crystal & system & theory & remark & result \\
\hline
antiparallel PbBr$_{2}$ bilayer (CdI$_{2}$ structure type) for the AbC AcB-to-AbC BaC sliding transition & sites lettered from the bottom, anions in capitals & r2SCAN+rVV10 & not checked against measurements & energy of a shear domain wall (Frenkel-Kontorova model) 0.371 eV/nm; energy of a tensile domain wall (Frenkel-Kontorova model) 0.601 eV/nm; width of a tensile domain wall (Frenkel-Kontorova model) 3.58 nm \\
isolated slab with 6 metal-atom layers built from bulk P21/c Hf$_{0.5}$Zr$_{0.5}$O$_{2}$ in the (111) orientation & Hf and Zr in alternate planes, bare, doped with 1 La for Hf and 1 interstitial H per 49 Å² cell, dopants in the outermost cation layer & LDA on r2SCAN+rVV10 geometries & the same calculation in r2SCAN+rVV10 missed its lab check & segregation energy from the film's middle (negative if favorable) -2.530 eV per La \\